When Ag2ZnSb (C2/m) is calculated with r2SCAN+rVV10, the mean atomic volume is 19.1 Å3/atom. We ran r2SCAN meta-GGA on tetragonal Ni$_2$Pd$_3$Au (P4mm, tetragonal) and found that its mean atomic volume is 14.0 Å3/atom. When orthorhombic Cu$_2$MoO$_6$ (Fddd, orthorhombic) is calculated with r2SCAN meta-GGA, the mean atomic volume is 11.5 Å3/atom. We ran r2SCAN meta-GGA on Mn2CoZn (P4mm) and found that its mean atomic volume is 13.0 Å3/atom. We ran r2SCAN+rVV10 on monoclinic Pt$_2$Ga$_2$Te$_5$ (C2/m, monoclinic) and found that its mean atomic volume is 27.1 Å3/atom. We ran r2SCAN+rVV10 on triclinic BiInNbTe$_5$ (P1, triclinic) and found that its mean atomic volume is 33.1 Å3/atom. When orthorhombic W$_3$Sn$_2$ (Cmcm, orthorhombic) (nonmagnetic calculation) is calculated with r2SCAN meta-GGA, the mean atomic volume is 20.6 Å3/atom. We ran r2SCAN+rVV10 on TiTa4Se6S2 (P63/mmc) and found that its mean atomic volume is 20.2 Å3/atom. When monoclinic Be$_3$Te$_8$SeO$_{16}$F$_{12}$ (Pm, monoclinic) is calculated with HSE06+D3, the mean atomic volume is 14.2 Å3/atom. We ran r2SCAN+U on triclinic Y$_3$MnO$_6$ (P$\bar{1}$, triclinic) and found that its mean atomic volume is 13.1 Å3/atom. When Ag2PtMoTe6 (P21/m) is calculated with r2SCAN+rVV10, the mean atomic volume is 26.3 Å3/atom. We ran r2SCAN meta-GGA on monoclinic ScGaHfO$_5$ (P2$_1$/m, monoclinic) and found that its mean atomic volume is 12.2 Å3/atom. We ran r2SCAN meta-GGA on hexagonal TcAu$_2$Tl$_5$ (P$\bar{6}$, hexagonal) and found that its mean atomic volume is 26.7 Å3/atom. We ran r2SCAN+rVV10 on orthorhombic cadmium tin diarsenide (Pna2$_1$, orthorhombic) and found that its mean atomic volume is 28.0 Å3/atom. When triclinic BaY$_2$SnSe$_6$ (P$\bar{1}$, triclinic) is calculated with r2SCAN meta-GGA, the mean atomic volume is 33.6 Å3/atom. We ran r2SCAN meta-GGA on Zr5Ga2Sb2 (Cmce) and found that its mean atomic volume is 21.6 Å3/atom. We ran r2SCAN meta-GGA on orthorhombic ZrGe$_7$ (Pmma, orthorhombic) and found that its mean atomic volume is 20.8 Å3/atom. We ran r2SCAN+rVV10 on monoclinic LaTiSbS$_6$ (P2$_1$/m, monoclinic) and found that its mean atomic volume is 21.6 Å3/atom. When orthorhombic GaSn$_2$Sb (Pmm2, orthorhombic) is calculated with r2SCAN+rVV10, the mean atomic volume is 31.6 Å3/atom. When orthorhombic Ga$_2$ReN$_3$ (Pmc2$_1$, orthorhombic) is calculated with r2SCAN meta-GGA, the mean atomic volume is 11.3 Å3/atom. We ran r2SCAN meta-GGA on triclinic CsBiMoSe$_5$ (P1, triclinic) and found that its mean atomic volume is 32.2 Å3/atom. When MgSc2HfSe6 (R3) (no spin) is calculated with r2SCAN+rVV10, the mean atomic volume is 24.1 Å3/atom. When orthorhombic CuMnTeO$_5$F (Pna2$_1$, orthorhombic) is calculated with r2SCAN+U, the mean atomic volume is 11.2 Å3/atom. When rhombohedral MgZrSe$_3$ (R3c, rhombohedral) is calculated with r2SCAN+rVV10, the mean atomic volume is 24.0 Å3/atom.